Computed values

Crystal	System	Method	Remark	Core-level N 1s binding-energy shift (relative to N bonded to 2 H and C in gaseous MeNH2) [eV]
SiO2(101) (α-cristobalite, single SiOH: 4.9 nm⁻²)	N atom (in CH4Cl2HfN; bonded to H, C and Hf; accepting an H bond from O) of the adsorbed product of the step O-HfCl3* + MeNH2 → O-HfCl2(NHMe)* + HCl (earlier: HfCl4 binds at O-H and loses Cl as HCl), 0.61 nm⁻² coverage	PBEsol ΔSCF on r²SCAN+rVV10 geometries	not checked against measurements; the product may have lower forms	-1.26